ReRu3Co2 (Amm2); mTASK; DOS near EF (about ±0.2 eV) 0.933 states/eV per atom